Simulation summary

Sr2CaSbBO3 (space group P63/m, #176)
functional: HSE06 hybrid DFT
calculated band gap Eg: 2.97 eV

Ge3TeSe2 (space group Pnma, #62)
functional: HSE06 hybrid DFT
calculated band gap Eg: 0.97 eV

Mn2FeRu5 intermetallic (space group Amm2, #38)
functional: r2SCAN meta-GGA
calculated band gap Eg: 0.00 eV

MnAuS2 (space group P-6m2)
functional: r2SCAN meta-GGA
calculated band gap Eg: 0.00 eV

barium silver scandium selenide (BaAgScSe3) (space group Cmcm, #63)
functional: HSE06 hybrid DFT
calculated band gap Eg: 1.74 eV

Si6O11S2 (space group C2, #5)
functional: HSEsol
calculated band gap Eg: 3.36 eV

manganese nitride (MnN) (space group R-3c, #167)
functional: HSE06 hybrid DFT
calculated band gap Eg: 0.00 eV

Na6Mg7Pt16 intermetallic (space group Fm-3m, #225)
functional: r2SCAN meta-GGA
calculated band gap Eg: 0.00 eV

Be2TeSe (space group Cmmm, #65)
functional: HSE06 hybrid DFT
calculated band gap Eg: 3.08 eV

calcium zirconium carbide (Ca11ZrC24) (space group C2/m, #12)
functional: DD-r2SCANH with spin-orbit coupling
calculated band gap Eg: 1.42 eV

SiTeS (space group P21/c)
functional: DD-RSH-CAM with spin-orbit coupling
calculated band gap Eg: 3.07 eV

Ca5O(PO4)3 (space group P63/m, #176)
functional: HSE06 hybrid DFT
calculated band gap Eg: 3.30 eV

scheelite SrWO4 (space group I41/a, #88)
functional: HSE06 hybrid DFT
calculated band gap Eg: 6.18 eV

Ti13Se12S14 (space group P-3m1, #164)
functional: r2SCAN+rVV10
calculated band gap Eg: 0.00 eV

PrLuO2I2 (space group P4mm, #99)
functional: r2SCAN meta-GGA
remark: 4f levels left out
calculated band gap Eg: 3.64 eV

Al7As4PS3 (space group Pmc21)
functional: HSE06 hybrid DFT
calculated band gap Eg: 2.92 eV

La4IrIn6Ga6 intermetallic (space group Im-3m, #229)
functional: r2SCAN meta-GGA
calculated band gap Eg: 0.00 eV

Mg5PtV12O36 (space group C2/m)
functional: r2SCAN meta-GGA
calculated band gap Eg: 0.63 eV

barium zirconium tungsten oxide (Ba8Zr5W2O24) (space group Cmmm, #65)
functional: HSE06 hybrid DFT
calculated band gap Eg: 3.89 eV

MgGeP2 (space group I-42d)
functional: HSE06 with spin-orbit coupling
calculated band gap Eg: 2.10 eV
expt.: MgGeP2 (sphalerite, F-43m): band gap 2.0 eV

Sn3SiSe4 (space group Pmc21, #26)
functional: HSE06 hybrid DFT
calculated band gap Eg: 0.98 eV

ZnRuP2O7 (space group P21/c, #14)
functional: HSE06 hybrid DFT
calculated band gap Eg: 3.47 eV

strontium zinc palladium oxide (Sr8Zn15PdO24) (space group Pmm2, #25), spin polarisation off
functional: HSE06 hybrid DFT
calculated band gap Eg: 2.55 eV

sulphotsumoite (Bi3Te2S)
functional: HSE06 hybrid DFT
calculated band gap Eg: 0.06 eV